DFT results

compound  space group  method  calculated Eg (direct) [eV]
ordered Rb0.5Na0.5H  P4/mmm, tetragonal  GW (G0W0@PBE)  4.286